Calculated properties

Formula, Symmetry, Case, Theory, Remark, RPBE energy of CO fragments coadsorbed on neighboring sites [eV]
Nb6Zn7, R-3m, (0001) surface, RPBE, "on the Nb side of (0001), next to Nb and Zn", -2.08
Ti2ZnGa3, Cmmm, (131) surface, RPBE, "on (131), next to Ga and Ti", -1.85
MnP-type CrP(101) slab, "Pnma, orthorhombic", -, RPBE, "on (101), nearest to P", 0.24